Computed values

amorphous 10:1:1 indium-gallium-zinc oxide, O atom (bonded to 2 In and 1 Ga; 3.35 Å from the defect) at an O vacancy holding one H (charge +1; as H on metal; the missing O was bonded to 2 In and 1 Ga; nearest metals Ga at 2.0 Å, In at 2.3 Å, In at 2.7 Å, Zn at 3.7 Å and Ga at 3.8 Å) by r²SCAN (remark: such values missed their lab check; a learned potential made the glass) → quadrupole coupling C_Q of ¹⁷O 4.89 MHz, field-gradient asymmetry η 0.64
amorphous 2:1:1 indium-gallium-zinc oxide, O atom (bonded to 2 In and 1 Zn; 3.46 Å from the defect) at an O vacancy with one H 2.1 Å away (charge -1; as H on metal; the missing O was bonded to 2 In and 1 Ga; the metals nearest to the vacant site are Ga at 1.5 Å, In at 1.7 Å, In at 2.3 Å, Ga at 3.8 Å and In at 3.9 Å) by HSE06 on r²SCAN geometries (remark: such values missed their lab check; a learned potential made the glass; metals trap two of the electrons, and in HSE06 such forms are almost never as stable as charge +1; the sign means little, as η is near 1) → quadrupole coupling C_Q of ¹⁷O -4.06 MHz
amorphous 2:3:1 indium-gallium-zinc oxide, O atom (bonded to 3 In; 2.98 Å from the defect) at an O vacancy holding two H (charge +2; as one H on metal and a hydroxyl; the missing O was bonded to 2 In and 2 Ga; nearest metals Ga at 1.9 Å, Ga at 2.4 Å, In at 2.5 Å, In at 3.0 Å and In at 3.4 Å) by r²SCAN (remark: such values missed their lab check; a learned potential made the glass) → quadrupole coupling C_Q of ¹⁷O 6.27 MHz, field-gradient asymmetry η 0.38
amorphous Ga-Zn mixed oxide with a molar Ga-to-Zn ratio of 1:1, O atom (neighbours Zn at 1.91 Å (which has 4 O), Zn at 1.95 Å (3 O), Zn at 2.04 Å (4 O), Zn at 2.07 Å (4 O); 2.75 Å from the defect) at an O vacancy with one H 2.2 Å away (charge -1; as H on metal; the missing O was bonded to 2 Ga and 2 Zn; the metals nearest to the vacant site are Ga at 1.4 Å, Ga at 1.6 Å, Zn at 2.1 Å, Zn at 2.6 Å and Zn at 2.7 Å) by LAK on r²SCAN geometries (remark: such values missed their lab check; a learned potential made the glass; metals trap two of the electrons) → quadrupole coupling C_Q of ¹⁷O 2.20 MHz, field-gradient asymmetry η 0.79